| compound | space group | system | functional | result |
|---|---|---|---|---|
| Al1 Au1 Ho1 | #62 | 197Au Mössbauer effect | r2SCAN meta-GGA | quadrupole splitting (Au) 1.28 mm/s; field gradient Vzz (Au) 11.0 ×10²¹ V/m²; field gradient's asymmetry (Au) 0.80 |
| As4 Au1 Ca2 Pd3 | #115 | 197Au Mössbauer effect | r2SCAN meta-GGA | quadrupole splitting (Au) -0.09 mm/s; field gradient Vzz (Au) -0.86 ×10²¹ V/m²; field gradient's asymmetry (Au) 0.00 |
| Au1 Mg4 Zn3 | #166 | 197Au Mössbauer effect | r2SCAN meta-GGA | quadrupole splitting (Au) 0.15 mm/s; field gradient Vzz (Au) 1.43 ×10²¹ V/m²; field gradient's asymmetry (Au) 0.00 |
| Au1 Ce1 Rb1 Te3 | #63 | 197Au Mössbauer effect | r²SCAN+rVV10 | quadrupole splitting (Au) -0.57 mm/s; field gradient Vzz (Au) -5.40 ×10²¹ V/m²; field gradient's asymmetry (Au) 0.07 |
| Ag1 C1 Ca2 Ir1 | #123 | 193Ir Mössbauer effect | r2SCAN meta-GGA | quadrupole splitting (Ir) -13.79 mm/s; field gradient Vzz (Ir) -89.4 ×10²¹ V/m²; field gradient's asymmetry (Ir) 0.00 |
| Au1 Ba5 Rh1 | #15 | 197Au Mössbauer effect | r2SCAN meta-GGA | quadrupole splitting (Au) -3.17 mm/s; field gradient Vzz (Au) -29.6 ×10²¹ V/m²; field gradient's asymmetry (Au) 0.24 |
| In2 Ir1 Pd3 Y2 | #156 | 193Ir Mössbauer effect | r2SCAN meta-GGA | quadrupole splitting (Ir) -0.75 mm/s; field gradient Vzz (Ir) -4.87 ×10²¹ V/m²; field gradient's asymmetry (Ir) 0.00 |
| Au1 Ba4 | #8 | 197Au Mössbauer effect | r2SCAN meta-GGA | quadrupole splitting (Au) -1.13 mm/s; field gradient Vzz (Au) -10.4 ×10²¹ V/m²; field gradient's asymmetry (Au) 0.37 |
| Sr5Pd2Au | I4/mcm | 197Au Mössbauer spectrum | r2SCAN meta-GGA | quadrupole splitting (Au) -1.72 mm/s; field gradient Vzz (Au) -16.2 ×10²¹ V/m²; field gradient's asymmetry (Au) 0.00 |
| Al3 Cu1 Hf2 Ir2 Zr1 | #38 | 193Ir Mössbauer effect | r2SCAN meta-GGA | quadrupole splitting (Ir) 6.59 mm/s; field gradient Vzz (Ir) 42.7 ×10²¹ V/m²; field gradient's asymmetry (Ir) 0.03 |
| Au1 Ti2 Zn1 | #47 | 197Au Mössbauer effect | r2SCAN meta-GGA | quadrupole splitting (Au) -1.84 mm/s; field gradient Vzz (Au) -17.0 ×10²¹ V/m²; field gradient's asymmetry (Au) 0.37 |
| Ir3 La8 | #148 | 193Ir Mössbauer effect | r2SCAN meta-GGA | quadrupole splitting (Ir) -3.27 mm/s; field gradient Vzz (Ir) -20.7 ×10²¹ V/m²; field gradient's asymmetry (Ir) 0.38 |
| Au1 Mg2 Zn6 | #12 | 197Au Mössbauer effect | r2SCAN meta-GGA | quadrupole splitting (Au) 2.52 mm/s; field gradient Vzz (Au) 23.5 ×10²¹ V/m²; field gradient's asymmetry (Au) 0.27 |
| Sr3Ag2Au | Cmmm | 197Au Mössbauer spectrum | r2SCAN meta-GGA | quadrupole splitting (Au) -0.35 mm/s; field gradient Vzz (Au) -2.92 ×10²¹ V/m²; field gradient's asymmetry (Au) 0.91 |
| Au1 Cs2 Pd2 | #166 | 197Au Mössbauer effect | r²SCAN+rVV10 | quadrupole splitting (Au) 3.30 mm/s; field gradient Vzz (Au) 31.1 ×10²¹ V/m²; field gradient's asymmetry (Au) 0.00 |
| Al5 Ir1 Sc6 | #65 | 193Ir Mössbauer effect | r2SCAN meta-GGA | quadrupole splitting (Ir) 0.96 mm/s; field gradient Vzz (Ir) 6.23 ×10²¹ V/m²; field gradient's asymmetry (Ir) 0.13 |
| Au1 Pt1 Ti1 | #129 | 197Au Mössbauer effect | r2SCAN meta-GGA | quadrupole splitting (Au) -1.81 mm/s; field gradient Vzz (Au) -17.1 ×10²¹ V/m²; field gradient's asymmetry (Au) 0.00 |
| Ir1 O4 Rb4 | #12 | 193Ir Mössbauer effect | r2SCAN meta-GGA | quadrupole splitting (Ir) 8.35 mm/s; field gradient Vzz (Ir) 54.1 ×10²¹ V/m²; field gradient's asymmetry (Ir) 0.01 |
| Au1 Ga4 La2 Pt3 | #115 | 197Au Mössbauer effect | r2SCAN meta-GGA | quadrupole splitting (Au) 0.72 mm/s; field gradient Vzz (Au) 6.82 ×10²¹ V/m²; field gradient's asymmetry (Au) 0.00 |
| SrMg9Au2 | I41/amd | 197Au Mössbauer spectrum | r2SCAN meta-GGA | quadrupole splitting (Au) 1.01 mm/s; field gradient Vzz (Au) 8.96 ×10²¹ V/m²; field gradient's asymmetry (Au) 0.63 |
| Al5 Cr1 Ir1 | #123 | 193Ir Mössbauer effect | r2SCAN meta-GGA | quadrupole splitting (Ir) 2.13 mm/s; field gradient Vzz (Ir) 13.8 ×10²¹ V/m²; field gradient's asymmetry (Ir) 0.00 |
| Au1 Se1 Sn2 | #166 | 197Au Mössbauer effect | r²SCAN+rVV10 | quadrupole splitting (Au) -1.73 mm/s; field gradient Vzz (Au) -16.3 ×10²¹ V/m²; field gradient's asymmetry (Au) 0.00 |
| Zr4AgAuN2 | Amm2 | 197Au Mössbauer spectrum | r2SCAN meta-GGA | quadrupole splitting (Au) 2.75 mm/s; field gradient Vzz (Au) 25.9 ×10²¹ V/m²; field gradient's asymmetry (Au) 0.09 |
| Au4 Ba1 Bi2 | #139 | 197Au Mössbauer effect | r²SCAN+rVV10 | quadrupole splitting (Au) -0.92 mm/s; field gradient Vzz (Au) -8.60 ×10²¹ V/m²; field gradient's asymmetry (Au) 0.15 |
| Sc2MgIr | P4/mmm | 193Ir Mössbauer spectrum | r2SCAN meta-GGA | quadrupole splitting (Ir) -1.09 mm/s; field gradient Vzz (Ir) -7.07 ×10²¹ V/m²; field gradient's asymmetry (Ir) 0.00 |
| Au1 Ir3 La2 Si4 | #115 | 197Au Mössbauer effect | r2SCAN meta-GGA | quadrupole splitting (Au) 0.90 mm/s; field gradient Vzz (Au) 8.53 ×10²¹ V/m²; field gradient's asymmetry (Au) 0.00 |
| Au1 Ga1 S2 | #43 | 197Au Mössbauer effect | r2SCAN meta-GGA | quadrupole splitting (Au) -4.72 mm/s; field gradient Vzz (Au) -44.3 ×10²¹ V/m²; field gradient's asymmetry (Au) 0.14 |
| CsAuS2 | P4/mbm | 197Au Mössbauer spectrum | r²SCAN+rVV10 | quadrupole splitting (Au) 2.41 mm/s; field gradient Vzz (Au) 21.5 ×10²¹ V/m²; field gradient's asymmetry (Au) 0.61 |
| B1 Ir1 Ni2 Y1 | #123 | 193Ir Mössbauer effect | r2SCAN meta-GGA | quadrupole splitting (Ir) -4.03 mm/s; field gradient Vzz (Ir) -26.2 ×10²¹ V/m²; field gradient's asymmetry (Ir) 0.00 |
| Au1 Pd1 Zr4 | #65 | 197Au Mössbauer effect | r2SCAN meta-GGA | quadrupole splitting (Au) -2.09 mm/s; field gradient Vzz (Au) -19.7 ×10²¹ V/m²; field gradient's asymmetry (Au) 0.08 |
| Fe3 Ir2 Pt1 | #123 | 193Ir Mössbauer effect | r2SCAN meta-GGA | quadrupole splitting (Ir) 1.52 mm/s; field gradient Vzz (Ir) 9.83 ×10²¹ V/m²; field gradient's asymmetry (Ir) 0.00 |
| Ag1 Au1 Ga1 | #187 | 197Au Mössbauer effect | r2SCAN meta-GGA | quadrupole splitting (Au) 0.36 mm/s; field gradient Vzz (Au) 3.36 ×10²¹ V/m²; field gradient's asymmetry (Au) 0.00 |